r2SCAN predicts that FeNb4C2S4 (space group P2/m) has a volume per atom of 15.0 Å³ per atom. r2SCAN predicts that Au2SbAs (space group R-3m) has a total DOS at the Fermi energy calculated with SOC of 0.44 per eV per atom. r2SCAN+rVV10 gives KLi2AcAs2 (space group P-3m1) an average K Bader charge of 0.73 e, an average Li Bader charge of 0.86 e, an average Ac Bader charge of 1.78 e and an average As Bader charge of -2.11 e. r2SCAN predicts that Ca3In2Ga3 (space group Cmcm) has a Drude plasma frequency of 2.80 eV, a vF,rms of 5.47 ×10⁵ m/s, an interconnect figure of merit ρλ of 35.4 ×10⁻¹⁶ Ω m², a lowest Drude plasma frequency of 2.26 eV, a largest principal plasma frequency of 3.55 eV and a product of resistivity and electron mean free path along the most favourable axis of 22.2 ×10⁻¹⁶ Ω m². r2SCAN predicts that CuZn13 (space group C2/m) has a Drude plasma frequency of 6.46 eV, a vF,rms of 9.56 ×10⁵ m/s, an interconnect figure of merit ρλ of 12.5 ×10⁻¹⁶ Ω m², a lowest Drude plasma frequency of 5.91 eV, a largest principal plasma frequency of 6.96 eV and a product of resistivity and electron mean free path along the most favourable axis of 11.4 ×10⁻¹⁶ Ω m². r2SCAN gives Ba2Au4Ge3As (space group P-4m2) (remark: metallic, and in good metals electrons carry most of the heat) a Pugh ratio (K/G) of 2.71, a longitudinal acoustic velocity of 3.38 km/s, a shear wave velocity of 1.68 km/s, a Debye sound velocity vD of 1.89 km/s, a Debye temperature (ΘD) of 198 K and a κ_min of 0.47 W/m·K. r2SCAN predicts that Y5Sn2Ge2 (space group Cmce) has a DOS at EF of 0.36 per eV per atom. r2SCAN gives GdScS3 (space group Pnma) a gadolinium 5d occupation number per atom of 1.7, a gadolinium 4f occupation number per atom of 7.1, a VBM-referenced center of mass of the occupied Gd 4f partial DOS of -4.61 eV, a scandium 3d occupation number per atom of 1.6, a sulfur 3p occupation number per atom of 4.8 and a VBM-referenced center of mass of the occupied S 3p partial DOS of -2.20 eV. r2SCAN+rVV10 gives C6H22Cl4N2Sn (space group P-1) a bulk modulus B0 of 14 GPa. HSE06 predicts that KTl2SeF (space group P21/m) has a calculated electronic band gap of 1.60 eV. r2SCAN+rVV10 shifted to the HSE06 gap predicts that C13H10N2O6 (space group P-1) has an index of refraction at 589 nm along a principal axis tilted 45° from b of 1.50, a RI at 589 nm (vibration direction 41° from a) of 2.00 and a refractive index (589 nm, 35° from c) of 2.18. r2SCAN+rVV10 gives NiPdS4 (space group C2/c) a CIELAB lightness L* of 63, a CIE a* of 3, a CIELAB yellow-blue coordinate b* of -5 and a CIE 1976 a,b chroma of 6. r2SCAN+rVV10 gives Ba6AsP3 (space group R3) a mn* parallel to the (001) plane of 0.37 m_e and a c-axis electron effective mass of 0.23 m_e. r2SCAN predicts that NbRuAs (space group F-43m) has an arsenic 4p occupation number per atom of 3.6 and a VBM-referenced center of mass of the occupied As 4p partial DOS of -3.93 eV. r2SCAN+rVV10 gives HfTe2S6 (space group C2/m) a DOS effective mass m*_DOS (holes) of 0.98 m_e, an effective density of states at the valence band edge at 300 K of 2.4e+19 cm⁻³ and an energy offset between the first and second valence bands of 0.56 eV. r2SCAN gives Sc2RhCuIn4 (space group Amm2) a Rh-site Vzz of 4.18 ×10²¹ V/m², an asymmetry parameter of the electric field gradient at Rh of 0.17, a Cu-site Vzz of 2.45 ×10²¹ V/m², an asymmetry parameter of the electric field gradient at Cu of 0.37, a magnitude of the Cu quadrupole coupling constant of 13.1 MHz and a Cu NQR frequency ν_NQR (highest line) of 6.67 MHz. r2SCAN gives Ta3NbMo8 (space group Immm) a C44 of 98.7 GPa, a C55 of 97.2 GPa and a C66 of 149 GPa. r2SCAN+rVV10 predicts that Fr2NaTbI6 (space group Fm-3m) has an energy offset between the first and second valence bands of 0.00 eV. r2SCAN predicts that La4Pt6O19 (space group I23) has a N_5d(EF) of La in states/(eV·La atom) of 0.051, a N_4f(EF) of La in states/(eV·La atom) of 0.010, a N_5d(EF) of Pt in states/(eV·Pt atom) of 0.70 and a N_2p(EF) of O in states/(eV·O atom) of 0.25. r2SCAN+U predicts that CaVO2 (space group R-3m) has a modulus of rigidity of 97.7 GPa, an E of 240 GPa, a Poisson coefficient of 0.23, a density of 4.40 g/cc, a hydrostatic bulk modulus of 148 GPa and a universal elastic anisotropy (AU) of 0.37. r2SCAN+rVV10 gives Ba4AsSe3 (space group I4/mmm) a selenium 4p occupation number per atom of 5.5 and a centroid of the occupied Se 4p PDOS (EF = 0) of -1.32 eV. r2SCAN+U shifted to the HSE06 gap predicts that CaLaMnNbO6 (space group Pc) has a refractive index (589 nm, 18° from c) of 2.18, a RI at 589 nm (vibration direction 18° from a) of 2.21 and an index of refraction at 589 nm along a principal axis tilted 4° from b of 2.21. r2SCAN predicts that YAg6Zn6 (space group Immm) has a DOS at EF of 0.35 per eV per atom. r2SCAN gives Pd5Au2In (space group I4/mmm) a nearest-neighbour bond length d(Pd–In) of 2.80 Å, a smallest palladium–palladium separation d_min of 2.80 Å and a nearest-neighbour bond length d(Pd–Au) of 2.84 Å.